Simulation summary

compound	symmetry	system	functional	result
Ta3Ru	Pm-3n	-	PBEsol+DMFT	maximum PM-phase persistent d-shell moment 0.043 Bohr magnetons; largest instantaneous d-shell magnetic moment 1.549 Bohr magnetons; quasiparticle mass renormalization 1.029
cubic MnV2O4	Fd-3m	on the lattice of ZnV2O4	PBEsol+DMFT	maximum PM-phase persistent d-shell moment 4.775 Bohr magnetons; largest instantaneous d-shell magnetic moment 4.799 Bohr magnetons
tetragonal CuO	P4_2/mmc	+3% biaxial strain in the (100) plane	PBEsol+DMFT	maximum PM-phase persistent d-shell moment 0.861 Bohr magnetons; largest instantaneous d-shell magnetic moment 0.952 Bohr magnetons
ZrTaWMo	Pm	-	PBEsol+DMFT	maximum PM-phase persistent d-shell moment 0.110 Bohr magnetons; largest instantaneous d-shell magnetic moment 1.751 Bohr magnetons; quasiparticle mass renormalization 1.023
NbSe2	R-3m	-	PBEsol+DMFT	maximum PM-phase persistent d-shell moment 0.201 Bohr magnetons; largest instantaneous d-shell magnetic moment 1.714 Bohr magnetons; quasiparticle mass renormalization 1.140
rhombohedral AlCoF6	R-3	-	PBEsol+DMFT	maximum PM-phase persistent d-shell moment 3.821 Bohr magnetons; largest instantaneous d-shell magnetic moment 3.842 Bohr magnetons
monoclinic BaCaNi	P2_1/m	+2% uniaxial strain along [100]	PBEsol+DMFT	maximum PM-phase persistent d-shell moment 0.084 Bohr magnetons; largest instantaneous d-shell magnetic moment 0.884 Bohr magnetons; quasiparticle mass renormalization 1.142
NbMnRuIr	F-43m	+1% biaxial strain in the (111) plane	PBEsol+DMFT	maximum PM-phase persistent d-shell moment 3.925 Bohr magnetons; largest instantaneous d-shell magnetic moment 4.030 Bohr magnetons
Co3Ag2Sn	C2/m	-	PBEsol+DMFT	maximum PM-phase persistent d-shell moment 1.572 Bohr magnetons; largest instantaneous d-shell magnetic moment 1.841 Bohr magnetons
NbCo2Zn	Fm-3m	-	PBEsol+DMFT	maximum PM-phase persistent d-shell moment 0.384 Bohr magnetons; largest instantaneous d-shell magnetic moment 1.733 Bohr magnetons; quasiparticle mass renormalization 1.664
orthorhombic Lu2Mn3NiGe4	C222	-	PBEsol+DMFT	maximum PM-phase persistent d-shell moment 2.277 Bohr magnetons; largest instantaneous d-shell magnetic moment 2.794 Bohr magnetons
V2CO	I41/amd	-	PBEsol+DMFT	maximum PM-phase persistent d-shell moment 0.463 Bohr magnetons; largest instantaneous d-shell magnetic moment 1.814 Bohr magnetons; quasiparticle mass renormalization 1.660
rhombohedral Hf2Mn3Fe	R-3m	+1% uniaxial strain along [0001]	PBEsol+DMFT	maximum PM-phase persistent d-shell moment 0.781 Bohr magnetons; largest instantaneous d-shell magnetic moment 2.161 Bohr magnetons; quasiparticle mass renormalization 1.804
tetragonal RhSn2	I4/mcm	+2% biaxial strain in the (001) plane	PBEsol+DMFT	maximum PM-phase persistent d-shell moment 0.031 Bohr magnetons; largest instantaneous d-shell magnetic moment 1.166 Bohr magnetons; quasiparticle mass renormalization 1.065
LiLuNiSn	F-43m	-	PBEsol+DMFT	maximum PM-phase persistent d-shell moment 0.000 Bohr magnetons; largest instantaneous d-shell magnetic moment 0.982 Bohr magnetons
tetragonal MnPt8	I4/mmm	-	PBEsol+DMFT	maximum PM-phase persistent d-shell moment 3.956 Bohr magnetons; largest instantaneous d-shell magnetic moment 4.060 Bohr magnetons